crystal & system & theory & remark & minority-channel V d-level centroid in the conduction band, E − E$_{VBM}$ [eV] & minimum energy of the minority-spin V d band within the conduction band, measured from the valence-band edge [eV] & maximum energy of the minority-spin V d level within the conduction band above the VBM [eV] & occupancy of the minority-spin V d level in the conduction band [%] & V character of the minority-spin V d resonance in the conduction band [%] \\
\hline
2H-WSe$_{2}$ (space group P63/mmc) doped with 2.0×10²¹ cm⁻³ vanadium occupying 12.5% of the tungsten sites & neutral dopants periodically arranged in the layered bulk, cell fixed to the undoped r2SCAN+rVV10 one, spin-orbit interaction omitted & LAK on r²SCAN+rVV10 geometries & not checked against measurements & 2.00 & 1.46 & 2.73 & 0.0 & 42 \\